Calculated properties

| crystal | case | method | remark | ground-state Bader charge of C [e] | final-state Bader charge of C, including the core-hole charge [e] | adsorbate Bader electron gain in the core-hole state (overstates charge transfer) |
|---|---|---|---|---|---|---|
| dehydrated amorphous SiO2 with strained, exposed Si sites and 1.4 free OH/nm² | C atom (in C3H8N; bonded to 3 H and N) of reacted Zr(NEtMe)4 (split into C9H24N3Zr (on O and Si) and C3H8N (on Si)), surface concentration Γ = 0.69 nm⁻² | r2SCAN on r2SCAN+rVV10 geometries | one small patch, and a learned potential made the glass; the surface is metastable, as it has a lower form; other products may be lower | 0.39 | -0.76 | 0.04 |